Within MACE-MPA-0 (machine-learned potential), In₂O₈SnTe (space group Cmmm, no. 65) is found to have a bulk modulus B of 149 GPa.
Within r2SCAN+D3(BJ), Si substituting for C in Sc2CF2 (space group P-3m1) (25% Si) is found to have a calculated max. energy gap near EF of 0.479 eV and a calculated energy gap between occupied and unoccupied states of 0.479 eV.